FeMg$_2$LiO$_4$ (space group I4/mmm); r2SCAN+U; K$_0$ 160 GPa
In$_3$Rh$_2$Ti$_3$ (space group P-62m); r2SCAN; K$_0$ 136 GPa
Y2Pd2Pb (space group P4/mbm); r2SCAN; K$_0$ 90 GPa
CoV$_3$B$_4$ (space group Immm); PBE; K$_0$ 237 GPa